{"formula": "orthorhombic SbTe", "sg": "Imm2", "xc": "r2SCAN+rVV10", "ε_2^inter(0.5 eV)": 61, "ε_2^inter(0.75 eV)": 36, "ε_2^inter(1 eV)": 36, "ε_2^inter(1.25 eV)": 39, "ε_2^inter(1.5 eV)": 34, "ε_2^inter(2 eV)": 22}
{"formula": "tetragonal ordered Hf₀.₇₅Zr₀.₂₅Pt₃", "sg": "P4/mmm", "xc": "r2SCAN", "ε_2^inter(3 eV)": 31, "ε_2^inter(5 eV)": 10}
{"formula": "hexagonal NbVP", "sg": "P6̄2m", "xc": "r2SCAN", "ε_2^inter(3 eV)": 20, "ε_2^inter(5 eV)": 10}
{"formula": "orthorhombic Pd₄PtIn", "sg": "Cmmm", "xc": "r2SCAN", "ε_2^inter(3 eV)": 11, "ε_2^inter(5 eV)": 5.6}
{"formula": "SnP3", "sg": "R-3m", "xc": "r2SCAN", "ε_2^inter(3 eV)": 15, "ε_2^inter(5 eV)": 13}
{"formula": "tetragonal Ta₄NbGeB₂", "sg": "I4/mcm", "xc": "r2SCAN", "ε_2^inter(0.5 eV)": 35, "ε_2^inter(0.75 eV)": 32, "ε_2^inter(1 eV)": 35, "ε_2^inter(1.25 eV)": 35, "ε_2^inter(1.5 eV)": 27, "ε_2^inter(2 eV)": 21}
{"formula": "orthorhombic Pt₅Zn₂Al", "sg": "Pbam", "xc": "r2SCAN", "ε_2^inter(0.5 eV)": 65, "ε_2^inter(0.75 eV)": 49, "ε_2^inter(1 eV)": 38, "ε_2^inter(1.25 eV)": 44, "ε_2^inter(1.5 eV)": 49, "ε_2^inter(2 eV)": 24}
{"formula": "orthorhombic La₃Cu₂Ga", "sg": "Cmmm", "xc": "r2SCAN", "ε_2^inter(3 eV)": 11, "ε_2^inter(5 eV)": 8.0}